Ra2LaPtO6 [No. 225] | DFT (r2SCAN) | wavelength (dip in reflectance): 690 nm | reflectance (dip in reflectance): 9 %
La3Ni2Ge2 [No. 71] | DFT (r2SCAN) | elastic constant (C44): 7.0 GPa | elastic constant (C55): 22.0 GPa | elastic constant (C66): 41.3 GPa
Ca11Pd4In9 [No. 65] | DFT (r2SCAN) | mean Bader charge (Ca): 1.32 e | mean Bader charge (Pd): -1.32 e | mean Bader charge (In): -1.03 e
LaTc3O12 [No. 161] | r2SCAN + spin-orbit coupling | r2SCAN gap with the coupling: 3.84 eV
Lu6Zn23 [No. 225] | DFT (r2SCAN) | mean Bader basin volume (Lu): 17.3 Å³ | mean Bader basin volume (Zn): 16.1 Å³
Ag2(O2)F3 [No. 2] | DFT (r2SCAN) | nearest neighbours (O–O): 1.22 Å | nearest neighbours (Ag–F): 2.11 Å
Ce2AgO2S2 [No. 164] | DFT (r2SCAN) | nearest neighbours (Ce–O): 2.32 Å | nearest neighbours (Ag–S): 2.34 Å
CrTeI [No. 59] | r2SCAN+rVV10 | shear modulus: 17.8 GPa | Young's modulus: 43.2 GPa | Poisson ratio: 0.21 | density: 5.64 g/cm³ | hydrostatic bulk modulus: 18.8 GPa | universal anisotropy index: 2.1
CaCuMg6O8 [No. 123] | r2SCAN+U | states at the Fermi level per eV per atom of its element (Ca 3d): 0.002 | states at the Fermi level per eV per atom of its element (Cu 3d): 0.38 | states at the Fermi level per eV per atom of its element (O 2p): 0.029
MnNbF6 [P-1] | r2SCAN + spin-orbit coupling | orbital moments (spins along [−0.91 1 −0.15], Nb): -0.071 μB | orbital moments (spins along [0.34 0.55 1], Nb): -0.031 μB
BaPm2PdO5 [No. 127] | DFT (r2SCAN) | hole mass (in the ab plane): 4.3 m_e | hole mass (along c): 3.1 m_e
Ti3Ru4Ga [No. 47] | DFT (r2SCAN) | bulk modulus: 231 GPa
Ra2BiNbO6 [No. 148] | DFT (r2SCAN) | distance to the next valence band: 1.55 eV
CsNa2CeBr6 [No. 146] | r2SCAN+U | site moments (Ce): 1.01 μB
TaCoRh2 [No. 123] | DFT (r2SCAN) | field gradient Vzz (Ta): -1.57 ×10²¹ V/m² | field gradient's asymmetry (Ta): 0.00 | quadrupole coupling size (Ta): 121 MHz | highest NQR line (Ta): 25.9 MHz | field gradient Vzz (Co): -4.23 ×10²¹ V/m² | field gradient's asymmetry (Co): 0.00
perovskite MnTiO3 | r2SCAN+U | mean Bader basin volume (Mn): 9.8 Å³ | mean Bader basin volume (Ti): 6.7 Å³ | mean Bader basin volume (O): 11.8 Å³
KLuGeSe3 [No. 11] | r2SCAN+rVV10 | mean electron effective mass: 0.40 m_e
Sc5CuAl4 [P4/mmm] | DFT (r2SCAN) | permittivity at 633 nm (ε1): -0.70 | permittivity at 633 nm (ε2): 21
Na3Bi2VSe6 [C2/m] | hybrid DFT (HSE06) | computed least direct gap: 1.46 eV | computed band gap with spin-orbit coupling: 1.33 eV
SrPt2Al4 [No. 62] | DFT (r2SCAN) | states at Fermi level with spin-orbit coupling: 0.35 per eV per atom
Ta3Mo2Ir [Cmmm] | DFT (r2SCAN) (remark: metallic, and in good metals electrons carry most of the heat) | bulk over shear modulus: 2.23 | longitudinal sound speed: 5.16 km/s | transverse sound speed: 2.73 km/s | mean sound speed: 3.06 km/s | Debye temperature: 358 K | minimum lattice thermal conductivity: 0.92 W/(m K)
LaYRh2B2N2 [No. 99] | DFT (r2SCAN) | mean interband ε2 from 800 to 2500 nm: 8.3
Rb2LiAsS4 [No. 70] | r2SCAN+rVV10 | volume: 28 Å³/atom
Rb2U(PO4)2 [No. 147] | r2SCAN+U | electron mass (in the ab plane): 8.8 m_e
RbLi2As [No. 59] | r2SCAN+rVV10 shifted to the HSE06 gap | computed onset above band gap: 0.54 eV | onset of direct absorption at 10 per μm: 2.59 eV | direct absorption at 589 nm: 2.8 per μm | efficiency of an ideal solar cell 0.5 μm thick by direct absorption: 22.0 %
Na2MnF5 [No. 14] | r2SCAN+U | computed least direct gap: 2.23 eV
TiTa6Ru5 [Cmmm] | DFT (r2SCAN) | volume: 16 Å³/atom
Cu2NiSi [P4/mmm] | DFT (r2SCAN) | interband ε2 (3 eV): 9.0 | interband ε2 (5 eV): 8.5
GaCrTiO6 [No. 102] | r2SCAN+U | mean spins with what they induce (Cr): 1 μB
CsPaGeO5 [No. 15] | DFT (r2SCAN) | formation energy: -2.7 eV/atom
Ta2FeGa3 [No. 194] | DFT (r2SCAN) | field gradient Vzz (Ta): 3.21 ×10²¹ V/m² | field gradient's asymmetry (Ta): 0.00 | quadrupole coupling size (Ta): 246 MHz | highest NQR line (Ta): 52.7 MHz | field gradient Vzz (Fe): 2.67 ×10²¹ V/m² | field gradient's asymmetry (Fe): 0.00
GdIn3 [No. 221] | DFT (r2SCAN) | permittivity at 633 nm (ε1): -17 | permittivity at 633 nm (ε2): 25